DFT results

Crystal, System, Method, Remark, Defect formation energy E^f[X^q] for q = -2 [eV]
interstitially incorporated O₂ molecule in amorphous gallium-zinc oxide (Ga:Zn molar ratio of 1:1), "located by a void, where at net charge 0 it sits as triplet molecular O₂, one end forming a 2.33 Å Zn–O bond and the other O free of metal bonds, electron chemical potential at the CBM, referred to gaseous O₂", HISS, "a learned potential made the glass; not checked against measurements, and a related check on crystals missed; without dispersion; one site in one model; includes a lasting rearrangement of the glass", -2.51